With r2SCAN meta-GGA, we obtain for TaMoNi14 (P4/mmm) a site-resolved magnetic moment (Ta) of -0.06 μB and a site-resolved magnetic moment (Mo) of -0.05 μB.
Calculations on BiNi2FeO6 (R3) with r2SCAN+U yield a pressure coefficient of the band gap dE_g/dP of 5.2 meV/GPa, a calculated bandgap volume deformation potential αV of -0.93 eV, a calculated volume deformation potential of the minimum direct band gap of -1.02 eV, a volume dependence of the magnetic moment, ∂ln m/∂ln V of 0.09 and a bulk modulus (K) of 179 GPa.
With r2SCAN+rVV10, we obtain for EuAl2Te4 (P4/nbm) a mean atomic volume of 32.1 Å³ per atom.
With r2SCAN meta-GGA, we obtain for Al2CuBa (R3m) a Ba 5d partial density of states at the Fermi level per eV per Ba atom of 0.85, a Cu 3d partial density of states at the Fermi level per eV per Cu atom of 0.088 and an Al 3p partial density of states at the Fermi level per eV per Al atom of 0.49.
Calculations on IrCo2Y5 (I4/mcm) with r2SCAN meta-GGA yield an average atomic basin volume of yttrium from Bader analysis of 18.1 Å3, an average atomic basin volume of cobalt from Bader analysis of 25.5 Å3 and an average atomic basin volume of iridium from Bader analysis of 41.5 Å3.
With r2SCAN meta-GGA, we obtain for AlAu5Cu4 (P4/mmm) an unscreened intraband plasma energy of 7.51 eV, an unscreened plasma energy (minimum over polarisation directions) of 7.22 eV, a localized surface plasmon resonance quality factor −ε1/ε2 at 633 nm of 2.1, a total solar absorptance of an opaque surface of 20 %, a luminous transmittance of a 10 nm thick film of 41 % and a width of the hyperbolic region of 0.00 eV.
Calculations on ZnAgLaCa (F-43m) with r2SCAN meta-GGA yield a real relative permittivity (n² − k²) at 633 nm of -3.1 and an Im(ε) at 633 nm of 13.
Calculations on MnZnF6 (R-3) with r2SCAN+U yield a m* of holes parallel to the (001) plane of 10 m₀ and a hole effective mass along c of 13 m₀.
Calculations on CoTiGe (Pnma) with r2SCAN meta-GGA yield a mean atomic volume of 13.7 Å³ per atom.
With r2SCAN meta-GGA, we obtain for PrFe4Sb12 (Im-3) a max. NQR freq. (Sb) of 66.7 MHz.
Calculations on Ca4RhCu3 (Pmm2) with r2SCAN meta-GGA yield a Ca 3d partial density of states at the Fermi level per eV per Ca atom of 0.35, a Rh 4d partial density of states at the Fermi level per eV per Rh atom of 0.52 and a Cu 3d partial density of states at the Fermi level per eV per Cu atom of 0.071.
With r2SCAN meta-GGA, we obtain for Ir3SrSi2 (P6/mmm) an Ir 5d PDOS per atom integrated over occupied states of 8.2, a barycentre of the filled part of the Ir 5d band referenced to the Fermi energy of -3.03 eV, a Si 3p PDOS per atom integrated over occupied states of 2.8 and a barycentre of the filled part of the Si 3p band referenced to the Fermi energy of -4.59 eV.
Calculations on V2FePtN (P4/mmm) with r2SCAN meta-GGA yield a K0 of 209 GPa.
With r2SCAN meta-GGA, we obtain for RhPd5Pt4 (C2/m) (remark: metallic, and in good metals electrons carry most of the heat) a bulk/shear modulus ratio of 3.02, a longitudinal acoustic velocity of 4.45 km s⁻¹, a transverse elastic wave velocity vt of 2.13 km s⁻¹, an average sound velocity of 2.40 km s⁻¹, a T_Debye of 289 K and a minimum lattice contribution to the thermal conductivity of 0.80 W m-1 K-1.
Calculations on ScPd3Sn (Cmcm) with r2SCAN meta-GGA yield a ρ_calc of 9.49 g cm⁻³.
Calculations on ordered SrCu2Sn0.5Ge1.5 (P-4m2) with r2SCAN meta-GGA yield a Cu 3d PDOS per atom integrated over occupied states of 9.7, a barycentre of the filled part of the Cu 3d band referenced to the Fermi energy of -3.25 eV, a Sn 5s PDOS per atom integrated over occupied states of 1.5, a barycentre of the filled part of the Sn 5s band referenced to the Fermi energy of -7.41 eV, a Sn 5p PDOS per atom integrated over occupied states of 3.0 and a barycentre of the filled part of the Sn 5p band referenced to the Fermi energy of -3.11 eV.